Calculations on an O atom (bonded to 2 Ga and 1 Zn; 3.81 Å from the defect) at interstitial H (charge +1; as a hydroxyl; nearest metals Zn at 2.4 Å, Zn at 2.5 Å, Zn at 2.5 Å, Ga at 3.0 Å and Zn at 3.0 Å) in amorphous Ga-Zn oxide (Ga:Zn = 1:1) with r2SCAN (remark: not checked against measurements; a learned potential made the glass; without the cell's charged background, about 0.2 eV higher per unit of positive charge; with the core hole its sign may differ) yield an O 1s BE shift (initial state only) vs. mean O BE of the defect-free film of -0.12 eV and a defect-induced initial-state shift in the O 1s binding energy of the same atom of 0.03 eV.
Calculations on Pca2₁ Hf0.5Zr0.5O2 with Zn on 6.25% and W on 6.25% of the cation sites (stress-free, one quasi-random Hf14Zr14Zn2W2O64 cell) with HSE06 yield a tr(ε^S)/3 (static, relative) of 24.7, an ε11^S (static, a = long axis) of 20.7, a clamped static relative permittivity along b of 27.2 and a static dielectric constant along the polar c axis at fixed strain of 26.2.
With r2SCAN, we obtain for a Zn atom (bonded to 4 O at 1.90 to 2.07 Å) in a-GaZnO (Ga:Zn = 1:2) (defect-free, quenched sample 4) (remark: such values missed their lab check; a learned potential made the glass) a C_Q (e²qQ/h) of ⁶⁷Zn of 31.8 MHz and an asymmetry parameter η of the electric field gradient tensor of 0.23.
Calculations on a Cl atom (in Cl4Ta; bonded to Ta; one of 2 alike) of the adsorbed product of the step TaCl5 → TaCl4* + Cl* on adsorbate-free Pt (111) facet (coverage 0.94 per nm²) with RPBE ΔSCF on r²SCAN+rVV10 geometries (remark: not checked against measurements; the program warned about the relaxation's electronic state; the product may have lower forms) yield a ΔEB(Cl 2p3/2) + Φ(adsorbate-free surface), relative to the average over 5 Cl bonded to Ta in gaseous TaCl5 of -2.28 eV.
With B3LYP-D4/C-PCM, we obtain for the second transition state for cleavage of the Ti–O bond in the TiO2 cluster model Ti(OH)3-OTi(OH)3 by HF2⁻ in water (1 further explicit water, etchant at 1 mol/L, a path on which the metal first binds the new group; at this point: Ti-F forms) a Ti–O(leaving group) distance of 1.926 Å, a magnitude of the imaginary frequency ν‡ of 145 1/cm, a length of the partially formed Ti-F bond of 2.468 Å and a forming bond–leaving group bond angle of 89 °.
Calculations on an unsupported (101) nanosheet comprising 5 cationic layers of t-HfO2 (P42/nmc) (indexed on a 3.6 × 3.6 × 5.2 Å cell, with 1 NH3 taken up on each face per 45 Å² cell) with r²SCAN+rVV10 (remark: not checked against measurements; the bare film is only metastable; it may have no barrier to the lower form; sensitive to the arrangement of H; only metastable) yield a change in ionization potential relative to the bare film (from the bulk VBM, averaged over both surfaces) of -1.39 eV.
With PBE0-D3(BJ)//ωB97X-D3(BJ), we obtain for the gas-phase dissociative ionization e⁻ + VCl3(NMe2) → VCl3 + NMe2⁺ (rearranged) + 2 e⁻ (remark: not checked against measurements) a reaction threshold energy from thermochemistry at 0 K of 8.55 eV.
With transition-state theory on r²SCAN+rVV10, we obtain for the reaction B(CH3)3(g) → B(CH3)2* + CH3* (dissociative adsorption) at two neighbouring top atoms (bare C and bare C) on diamond (111) (H-terminated apart from the reacting site) (0.88 nm² cell) (remark: this method missed its lab check on barriers; a spin crossing wasn't calculated; a structure isn't fully relaxed; its electronic state is in doubt) a log₁₀ of the rate of crossing the barrier from the gas, per free site, in s⁻¹, at p = 1 Torr and T = 700 °C of -1.5, a log₁₀ of the rate of crossing the barrier from the gas, per free site, in s⁻¹, at p = 1 Torr and T = 900 °C of -1.3 and a log₁₀ of the rate of crossing the barrier from the gas, per free site, in s⁻¹, at p = 1 Torr and T = 1100 °C of -1.2.
With HSE06, we obtain for the point defect K_Cd in hawleyite (CdS) (remark: not checked against measurements) a minimum stable charge q_min of -1 e.
With r²SCAN+rVV10 + harmonic transition-state theory on rescaled r²SCAN geometries and vibrations, we obtain for interstitial F diffusion in NbB2 [P6/mmm, No. 191] (in the fastest direction, within the (001) plane, under 1 bar each of HF and H2, as if the solution stayed dilute and no compound formed) (remark: not checked against measurements; the real crystal is probably full of vacancies, unlike this ideal one) a log₁₀[Φ/(atoms m⁻¹ s⁻¹)] at 100 °C of -69.6, a log₁₀[Φ/(atoms m⁻¹ s⁻¹)] at 400 °C of -30.9 and a log₁₀[Φ/(atoms m⁻¹ s⁻¹)] at 800 °C of -12.9.
With r²SCAN-D4/SMD//B3LYP-D4, we obtain for the aqueous cleavage of the Si-O bond of SiH(CH3)2-OSiH3 (a cluster model of a silylated oxide or low-k film) by water (3 further explicit waters, in pure water, direct path with no adduct) (remark: this method missed its lab check) a free energy of the pre-reaction complex with respect to the isolated reactants at 25 °C of 21.0 kJ mol⁻¹, a ΔG(separated reactants → TS, 25 °C) for concerted Si–O bond formation and cleavage with 4 H transfers of 106.6 kJ mol⁻¹ and a Gibbs energy ΔG of the post-reactive complex relative to the reactants at infinite separation (25 °C) of 25.0 kJ mol⁻¹.
Calculations on the etch step CH3F(g) → CH3 (on 1 Ge) + F (on 1 Si) (CH3F breaking its C-F bond) on bare (100) surface of Si0.5Ge0.5, p(2×2) reconstructed with tilted dimers (1.22 nm² cell) with HSE06-D3(BJ)//r²SCAN+rVV10 (remark: not checked against measurements; one random arrangement of the alloy) yield a pre-reaction adsorption energy (negative = favorable) of -0.35 eV and a reaction energy from separated reactants to product of -3.02 eV.
With HSE06 on r²SCAN geometries, we obtain for a Zn atom (bonded to 4 O at 1.92 to 2.07 Å) in a-InZnO (In:Zn = 1:5) (defect-free, quenched sample 3) (remark: such values missed their lab check; a learned potential made the glass) a C_Q (e²qQ/h) of ⁶⁷Zn of 22.5 MHz.
With r2SCAN, we obtain for a Zn atom (bonded to 4 O; 3.92 Å from the defect) at an O vacancy (charge 0; the missing O was bonded to 4 Zn; nearest metals Zn at 1.6 Å, Zn at 1.8 Å, Zn at 1.9 Å, Zn at 2.1 Å and Zn at 3.5 Å) in a-InZnO (In:Zn = 1:3) (remark: not checked against measurements; a learned potential made the glass; with the core hole its sign may differ) a Zn 1s BE shift (initial state only) vs. mean Zn BE of the defect-free film of -0.30 eV and a defect-induced initial-state shift in the Zn 1s binding energy of the same atom of 0.02 eV.
With PBEsol with a finer k-mesh on r²SCAN+rVV10 geometries, we obtain for a wurtzite-phase Al0.75Y0.25N(0001) layer between two nickel (111) contacts held at the same potential (8 cation planes thick, ordered alloy with zigzag chains of the rarer cation, fcc Ni strained to fit the film, abrupt single-domain model) (remark: the same calculation in HSE06 missed its lab check) an electron barrier height for polarization directed away from the interface of 1.11 eV, a φBn at the interface where P points from the film into the electrode of 1.49 eV, a p-type SBH (polarization away from the interface) of 1.60 eV and a depth of the valence-band maximum below the electrode Fermi level (P toward the interface) of 1.22 eV.
With PBEsol on HSE06 geometries, we obtain for C on N's site next to Ge on Al's site in wurtzite AlN [P63mc] (charge -1, spin 1/2, about Cs symmetry, nucleus: N with 3 Al at 1.86 to 1.87 Å and 1 Ge at 2.05 Å, 2.05 Å from the atom with the most spin) (remark: this charge is never the stable one) a ¹⁴N isotropic hyperfine coupling constant of 59.5 MHz, an axial part b of the ¹⁴N hyperfine interaction (A∥ = a_iso + 2b) of 4.38 MHz, a ¹⁴N nuclear quadrupole coupling constant of 1.36 MHz and a ∫(ρ↑ − ρ↓) dV over the atom's Voronoi cell of 0.110 electrons.
With rev-vdW-DF2, we obtain for solid CoGa2(C5H10O2)2(tBu)4 (C5H10O2 has SMILES CC(C)(C[O-])C[O-]) (molecular crystal, space group P-1, 3 formula units per primitive cell, an ordered model of a disordered crystal) a mean Co–O bond distance of 1.927 Å, a mean Ga–O bond distance of 1.984 Å, a mean Ga–C bond distance of 2.006 Å, a shortest intermolecular H···H distance of 2.18 Å, a smallest intermolecular C–H separation of 2.79 Å and a shortest intermolecular C···C distance of 3.58 Å.
With RPBE ΔSCF on r²SCAN+rVV10 geometries, we obtain for a Cl atom (in ClMoO2; bonded to Mo) of the adsorbed product of the step MoO2Cl2 → MoO2Cl* + Cl* on adsorbate-free Au (111) facet (coverage 0.86 per nm²) (remark: its lab check passed, but had no case like this; the real surface's full reconstruction is left out; the product may have lower forms) an EB(Cl 2p3/2) (EF = 0, calibrated to one experimental line) of 198.31 eV.
Calculations on I trapped at a vacancy of Al in Ni2Al3 [P-3m1] (the lowest of the inequivalent Al sites, I next to 5 Ni and 6 Al, including the vacancy's formation, I taken from HI with release of H2, removed Al referred to the pure element) with r²SCAN+rVV10 on rescaled r²SCAN geometries (remark: not checked against measurements) yield an energy of solution ΔE_sol (ZPE not included) of 3.24 eV and a heat of solution with the ZPE correction calculated in r2SCAN of 3.26 eV.
Calculations on a nearest-neighbor F_O–V_O pair in alpha-quartz GeO2 (charge 0, spin 1/2, about C1 symmetry, nucleus: O with 2 Ge at 1.74 to 1.78 Å, 4.13 Å from the atom with the most spin) with HSE06 (remark: this charge is never the stable one) yield a smallest-magnitude principal value of the ¹⁷O hyperfine tensor of -45.8 MHz, an intermediate-magnitude principal value of the ¹⁷O hyperfine tensor of -46.6 MHz, a largest-magnitude principal value of the ¹⁷O hyperfine tensor of -82.3 MHz and a core spin-polarisation contribution to A_iso(¹⁷O) of 8.64 MHz.
With ωB97M-V/C-PCM//B3LYP-D4, we obtain for the aqueous cleavage of the Ge-Si bond of Ge(OH)2-Si on an edge of a ten-atom cage cut from silicon and capped with H, as on a (100) face, with Si elsewhere (a cluster model of SiGe) by water (3 further explicit waters, in pure water, direct path with no adduct) (remark: this method missed its lab check; rough, as its top isn't a saddle; ωB97M-V's barriers for Ge and SiGe are far above those from measured etch rates) a ΔG‡(25 °C, largest rise from reactants or any earlier minimum) of 137.5 kJ mol⁻¹ and a base-10 logarithm of the per-bond Eyring rate (s⁻¹) in neat water at 25 °C of -11.3.
Calculations on the band of the rock of CH2 bonded to two C (mixed with the skeletal bend at Ir bonded to four C and two O; Ir-C stretch of CH bonded to two C and Ir; the 5th highest in wavenumber of 5 such; one mode per cell) at the reacting site after the step O-H* + Ir(EtCp)(cod) → O-Ir(cod)* + EtCpH (cod = 1,5-cyclooctadiene) on α-cristobalite SiO2(101) slab bearing 4.9 single silanols (≡Si-OH) per square nanometer of surface (1.6 nm² cell) with PBEsol (remark: not checked against measurements; another conformer than in r2SCAN+rVV10; the product may have lower forms; less sure, as it couples to atoms that were held) yield an infrared band strength per cell for out-of-plane polarisation of 1.8 km/mol.
With r²SCAN+rVV10, we obtain for CoCp2 adsorbed on bare Rh(111) (coverage 1.01 per nm², intact) (remark: partly dissociated, with a bond stretched by over 18%) a shortest Co_ads–Rh_surf bond distance of 2.39 Å, a largest Δd(Co-C) on adsorption of 2.544 Å, a largest change in C-C bond length on adsorption of 0.083 Å and a largest Δd(C-H) on adsorption of 0.045 Å.
Calculations on the reaction Co(EtCp)2* → Co(cyclo[C(CHCH3)CHCHCHCH])(EtCp)* + H* on Si-terminated CoSi2(111) precovered with 4.0 CH3 per nm² (1.49 nm² cell) with RPBE//rev-vdW-DF2 (remark: includes a transfer of charge that depends on the cell, and is probably overstated; the reactant is unbound in this method, so this means little) yield a transition-state energy relative to the adsorbed reactant of 1.20 eV.